Calculated properties

r2SCAN+rVV10 predicts that C6H4Cl2CuN2 in P21/c has a computed Eg^dir of 1.23 eV.
HSE06 predicts that Li2HgGeO4 in I-42m has a computed Eg^dir of 3.07 eV, a computed Eg (with SOC) of 2.49 eV and a computed direct band gap with SOC of 3.06 eV.